Calculated properties

DFT-HSE06 predicts that a lithium–fluorine defect pair (Li(Ga)–F(O)) in monoclinic Ga2O3 (charge +1, spin 1, on the Ga site with 4 O at a mean 1.84 Å and the O site with 3 Ga at a mean 1.91 Å, about Cs symmetry, nucleus: F with 1 Li at 1.88 Å and 2 Ga at 2.04 Å, part of the defect, 3.02 Å from the atom with the most spin) (remark: in a test radical the isotropic part was over 25% off the all-electron value) has an isotropic part of the fluorine-19 hyperfine coupling of -0.68 MHz and an anisotropic hf coupling A_aniso of ¹⁹F (A∥ = A_iso + 2A_aniso) of 3.48 MHz.